{"formula": "Fe₂Ir", "sg": "C2/m", "xc": "SevenNet-0 (machine-learned potential)", "remark": "doubtful: it relaxed to a cell whose proportions differ from the given one's by over 8%", "heat of formation [eV/atom]": -0.08}
{"formula": "ZrTi3Te8", "sg": "R-3m", "case": "sheet, 1 layer", "xc": "r2SCAN", "remark": "doubtful: it includes the strain energy of another functional's geometry", "heat of formation [eV/atom]": -0.85}
{"formula": "LaTl₂BiSe₄", "sg": "P2/m", "xc": "HSE06", "heat of formation [eV/atom]": -1.05}
{"formula": "CaInAs", "sg": "P4/nmm", "xc": "HSE06", "remark": "doubtful: it includes the strain energy of another functional's geometry", "heat of formation [eV/atom]": -0.79}